DFT results

formula & symmetry & method & L* value & colour parameter a* & b* value & C* value in CIELAB color space \\
\hline
Zr$_{2}$Ru$_{5}$GaSi$_{2}$ & P4/mbm & r2SCAN & 76 & 2 & 0.00 & 2 \\
ZrNb$_{3}$Ga$_{2}$C$_{2}$ & P3m1 & r2SCAN & 75 & 0.00 & -3 & 3 \\
Ta$_{6}$W$_{5}$Mo & Immm & r2SCAN & 75 & 4 & 0.00 & 4 \\
Ag$_{3}$Zn & Pmmn & r2SCAN & 97 & -3 & 8 & 8 \\
PtCuIn$_{4}$ & P4/mmm & r2SCAN & 82 & 4 & -7 & 8 \\
La$_{6}$Se$_{5}$S & C2/m & r²SCAN+rVV10 & 57 & 13 & 10 & 17 \\
Ra$_{2}$LaPtO$_{6}$ & Fm$\bar{3}$m & r2SCAN & 41 & 0.00 & -4 & 4 \\
Nd$_{3}$Tl & Pm$\bar{3}$m & r2SCAN & 83 & -2 & 12 & 13 \\
Ti$_{4}$CSb & C2/c & r2SCAN & 75 & 0.00 & 3 & 3 \\
Ni$_{5}$ZnGa$_{4}$ & P4/mmm & r2SCAN & 71 & -1 & 1 & 2 \\
Rh2AuIn2 & P4/mbm & r2SCAN & 78 & 0.00 & 12 & 12 \\
V$_{6}$SnSb & Pm$\bar{3}$ & r2SCAN & 82 & 0.00 & 1 & 1 \\